First-principles data

According to GGA-PBEsol, CuSi (space group Immm) (under 7.5 GPa pressure) has a softest optical mode frequency at q = 0 (negative if unstable) of 99.39 cm^-1.
At the GGA-PBEsol level, Pt2CuAu (space group I4/mmm) shows a softest optical mode frequency at q = 0 (negative if unstable) of 96.10 cm^-1, a ρ_ab (phonon-limited, 300 K) of 10.81 uOhm cm, a c-axis ρ_e-ph at room temperature of 9.626 uOhm cm, an e-ph coupling constant of 0.326 and an electronic mean free path ℓ at room temperature of 9.861 nm.